Simulation summary

Compound	Space group	Case	Method	Remark	Result
AsCsNb₂Se₂	P6̄m2	-	r2SCAN+rVV10	-	formation energy per atom -1.0 eV/atom
PbSrTe₂	P3̄m1	neutral Te vacancy, Te-rich limit	r2SCAN+rVV10	-	defect formation enthalpy ΔHf 2.7 eV
ordered Mg₀.₈Cd₀.₂S	I4/m	-	HSE06+D3	-	formation energy per atom -1.5 eV/atom
As₂KNi₄	R3̄m	-	r2SCAN	-	calculated density 6.11 g/cc; signed distance to the hull of all other phases (positive above) 27 meV/atom; atomization energy per atom 3.91 eV/atom; DOS at EF 0.87 per eV per atom
O₁₄P₂Ti₃W	P1	-	r2SCAN	-	shear modulus G 80 GPa; modulus of elasticity in tension 199 GPa
TiNiSi-type LaPtSn	Pnma	neutral Pt vacancy	r2SCAN	-	net moment change per monovacancy (ΔM_vac) 0.00 μ_B
LaO₁₆RbZr₇	R3	-	r2SCAN	-	calculated density 5.75 g/cc; signed distance to the hull of all other phases (positive above) 14 meV/atom; atomization energy per atom 7.20 eV/atom
Na3CuSe2	R-3c	-	DD-r2SCANH with spin-orbit coupling	-	calculated Eg 3.8 eV
Ag₁₁As₃GeMnSe₁₆	Cm	(111̄) face	r2SCAN+rVV10	may be polar	specific surface energy 0.4 J/m2
Bi₄F₂O₅	P2₁	-	DD-RSH-CAM with spin-orbit coupling	-	offset of the lowest direct gap above the band gap calculated with DD-RSH-CAM 0.08 eV
LiAgZnSnTe4	I-4	-	G0W0 with spin-orbit coupling	-	calculated Eg 1.4 eV
Co₈Fe₃Si₅	Pm3̄m	-	r2SCAN	-	magnetic moment 1.2 μB/atom
Be11NiSe12	Fdd2	(101) surface	r2SCAN	-	specific surface energy 0.3 J/m2
O₆Ta₂V	I4₁/amd	(100) face	r2SCAN	-	specific surface energy 1.1 J/m2
CaO₃Pb	R3c	-	HSE06	-	calculated Eg 1.9 eV
Ca₄Hf₃NiO₁₂	P1̄	-	r2SCAN+U	-	calculated Eg 1.2 eV
Ba₄Nb₆O₁₃	I4mm	-	r2SCAN	-	formation energy per atom -2.9 eV/atom
Ge₈Y₃	Immm	-	r2SCAN	-	bulk modulus B0 79 GPa
Ru2HfAl	Fm-3m	(110) surface	r2SCAN	-	work function 4.5 eV
Ca₂Ge₄Hf₃	Pnma	-	r2SCAN	-	formation energy per atom -0.7 eV/atom
Fe₅Sb₄Ti₄	P4̄3m	compare: mixture	LDA against the same mixture relaxed again	-	formation energy with respect to competing phases (LDA) -99 meV/atom
O₆TlUV	P2₁/c	-	r2SCAN	-	calculated Eg 2.4 eV
Co₁₄Mn₄V	P1̄	(11̄0) face	r2SCAN	-	specific surface energy 2.6 J/m2
AcBrS	P2₁/c	(111) face	r2SCAN+rVV10	-	specific surface energy 0.5 J/m2